DFT results

Calculations on orthorhombic In$_2$GaNAs$_2$ in Imm2, No. 44 with PET-OMat-S (machine-learned potential) (remark: without LO-TO splitting) yield an ω$_{max}$(Γ) of 471 cm^-1.
Calculations on cubic Ga$_4$Sb$_3$P in P$\bar{4}$3m, No. 215 with DFT (PBEsol) yield an incompressibility of 58 GPa.